Simulation summary

* amorphous indium gallium zinc oxide with an atomic ratio of In:Ga:Zn = 2:1:1, O atom (bonded to 3 In and 1 Ga at 1.92 to 2.32 Å), pristine, quenched model 2: r2SCAN with semicore states (remark: such values missed their lab check; a learned potential made the glass) quadrupole coupling C_Q of ¹⁷O -2.33 MHz